formula & symmetry & case & method & remark & result & measured \\
\hline
21R-SiC & R3m & -0.8% biaxial strain in the (10-10) plane & PBEsol & - & reciprocal of the direction-averaged inverse hole effective mass 0.639 m_e; ΔE vs. the undeformed cell 2.329 meV/atom; average in-plane stress (tensile positive) -4.491 GPa & unstrained SiC (4H, P63mc): hole mass = 1 m_e (density-of-states) \\
InGa3N4 & Cm & - & PBE & - & reciprocal of the direction-averaged inverse hole effective mass 0.299 m_e & - \\
MgCdS2 & R-3m & - & PBE+D4 & doubtful & reciprocal of the direction-averaged inverse hole effective mass 0.735 m_e & - \\
WMo3S4Se4 & Pm & - & GFN1-xTB (tight binding) & doubtful: it relaxed to a cell whose proportions differ from the given one's by over 8% & reciprocal of the direction-averaged inverse hole effective mass 0.902 m_e & - \\
TlGaF4 & I-4m2 & - & revPBE & - & reciprocal of the direction-averaged inverse hole effective mass 1.854 m_e & - \\
AlBN2 & Pmm2 & - & GLLB-SC & doubtful & reciprocal of the direction-averaged inverse hole effective mass 1.105 m_e & - \\
Ge2As2Te5 & P-3m1 & +1.2% biaxial strain in the (0001) plane & r2SCAN+rVV10 & doubtful: the gap is so narrow that the bands may be inverted & reciprocal of the direction-averaged inverse hole effective mass 0.126 m_e & - \\
Sc3InN4 & R-3m & +1.6% uniaxial strain along [0001] & PBEsol & - & reciprocal of the direction-averaged inverse hole effective mass 0.393 m_e; ΔE vs. the undeformed cell 3.169 meV/atom; axial stress under uniaxial loading (tensile positive) 5.742 GPa & - \\
Cd4SSeTe2 & Pm & - & r2SCAN & - & reciprocal of the direction-averaged inverse hole effective mass 0.252 m_e & - \\
Ba2SrTi3O9 & Amm2 & - & r2SCAN & doubtful & reciprocal of the direction-averaged inverse hole effective mass 1.226 m_e & - \\
HfTi3O8 & C222 & +2.25% uniaxial strain along [100] & GFN1-xTB (tight binding) & doubtful & reciprocal of the direction-averaged inverse hole effective mass 1.418 m_e & - \\
Ba10P5ClBr4 & R-3m & - & AM05 & - & reciprocal of the direction-averaged inverse hole effective mass 1.771 m_e & - \\
PbFe2HfO6 & R3 & - & mBJ & doubtful & reciprocal of the direction-averaged inverse hole effective mass 2.496 m_e & - \\
Ag3Cu2Cl5 & C2/m & - & PBE+U & doubtful & reciprocal of the direction-averaged inverse hole effective mass 1.268 m_e & - \\
CdZn4O5 & Cm & +1.6% biaxial strain in the (001) plane, other dimensions held & PBEsol & doubtful: the gap is so narrow that the bands may be inverted & reciprocal of the direction-averaged inverse hole effective mass 0.168 m_e & - \\
Hf2ZrTiO8 & Pmm2 & at 10 GPa & PBE & doubtful: the differences between the cells may be largely numerical noise or rounding & reciprocal of the direction-averaged inverse hole effective mass 1.171 m_e & - \\
Pb2BiTaO6 & Amm2 & +2.25% shear strain between [001] and [100] & rSCAN & - & reciprocal of the direction-averaged inverse hole effective mass 0.643 m_e; ΔE vs. the undeformed cell -0.191 meV/atom; shear stress -0.114 GPa & - \\
paraelectric CsH2PO4 & - & +1.5% biaxial strain in the (001) plane, other dimensions held & PBE & doubtful & reciprocal of the direction-averaged inverse hole effective mass 5.676 m_e & - \\
MgGeSn2N4 & C2 & +3% shear strain between [001] and [010] & PBE & - & reciprocal of the direction-averaged inverse hole effective mass 0.840 m_e; ΔE vs. the undeformed cell 1.402 meV/atom; shear stress 0.986 GPa & - \\
BaPbTi2O6 & Amm2 & - & PBE & - & reciprocal of the direction-averaged inverse hole effective mass 0.737 m_e & - \\
Zr3HfO8 & P4/mmm & at 6 GPa & r2SCAN+SOC & - & reciprocal of the direction-averaged inverse hole effective mass 0.717 m_e & - \\
Ge3SiO8 & R-3 & +0.8% uniaxial strain along [1-100] & PBEsol & - & reciprocal of the direction-averaged inverse hole effective mass 0.847 m_e; ΔE vs. the undeformed cell 0.592 meV/atom; axial stress under uniaxial loading (tensile positive) 3.511 GPa & - \\
BaSrHf2O6 & P4/mmm & +1% uniaxial strain along [010] & PBE+D3(BJ)-ATM & - & reciprocal of the direction-averaged inverse hole effective mass 1.305 m_e; ΔE vs. the undeformed cell 1.050 meV/atom; axial stress under uniaxial loading (tensile positive) 2.339 GPa & - \\
ZrGeO4 & P-4m2 & at 6 GPa & PBEsol & doubtful & reciprocal of the direction-averaged inverse hole effective mass 1.458 m_e & - \\